[r2SCAN] Ta2RuPt (I4/mmm): density of states within about 0.2 eV of the Fermi energy = 0.636 states/eV per atom, Fermi velocity averaged over the Fermi surface = 5.907 10⁵ m/s
[HSE06] (10-10)-oriented Fe5Sn surface (No. 164), 14.2 Å thick: density of states within about 0.2 eV of the Fermi energy = 0.256 states/eV per atom, electron spin polarization in an energy window around E_F = -12.22 %, maximum atom-resolved spin moment = 3.077 Bohr magnetons
[r2SCAN] CuSe2, (10-10) thin film, around 10 angstroms thick, outermost selenium swapped out for tellurium: density of states within about 0.2 eV of the Fermi energy = 0.485 states/eV per atom
[BLYP+SOC] (10-10)-oriented UPtSn surface (No. 189), 6.3 Å thick: density of states within about 0.2 eV of the Fermi energy = 1.979 states/eV per atom, maximum atom-resolved spin moment = 2.247 Bohr magnetons, maximum magnitude of the site-projected orbital moment = 2.635 Bohr magnetons
[r2SCAN+SOC] (0001)-oriented NbIr3 surface (No. 194), 8.9 Å thick: density of states within about 0.2 eV of the Fermi energy = 0.764 states/eV per atom
[WC] (100)-oriented BaMgCuAs2 surface (No. 119), 6.3 Å thick: density of states within about 0.2 eV of the Fermi energy = 0.356 states/eV per atom
[PBEsol] (11-20)-oriented YPt2Al surface (No. 166), 8.7 Å thick: density of states within about 0.2 eV of the Fermi energy = 0.565 states/eV per atom
[r2SCAN] Ca2Cu2Ga, (100) thin film, around 8 angstroms thick, outermost calcium swapped out for cadmium: density of states within about 0.2 eV of the Fermi energy = 0.495 states/eV per atom
[PBEsol] (110)-oriented V5MoMn4 surface (No. 123), 8.1 Å thick: density of states within about 0.2 eV of the Fermi energy = 0.967 states/eV per atom
[r2SCAN+SOC] orthogersdorffite (NiAsS), (100) slab, 8.4 Å thick: density of states within about 0.2 eV of the Fermi energy = 0.450 states/eV per atom
[r2SCAN+rVV10] CoNi2Sn4 (No. 12): density of states within about 0.2 eV of the Fermi energy = 0.520 states/eV per atom
[r2SCAN] (10-10)-oriented IrCo2NiGa4 surface (No. 166), 5.9 Å thick: density of states within about 0.2 eV of the Fermi energy = 0.443 states/eV per atom, electron spin polarization in an energy window around E_F = 2.03 %, maximum atom-resolved spin moment = 1.827 Bohr magnetons
[OFR2] TiTaCu (No. 129): density of states within about 0.2 eV of the Fermi energy = 0.947 states/eV per atom
[LDA] (100)-oriented BaCoSi2 surface (No. 59), 9.7 Å thick: density of states within about 0.2 eV of the Fermi energy = 0.803 states/eV per atom
[HSE06] (100)-oriented Mg5In surface (No. 38), 9.7 Å thick (remark: doubtful): density of states within about 0.2 eV of the Fermi energy = 0.379 states/eV per atom
[PBEsol] (11-20)-oriented IrRhZn4Si2 surface (No. 187), 8.1 Å thick: density of states within about 0.2 eV of the Fermi energy = 0.307 states/eV per atom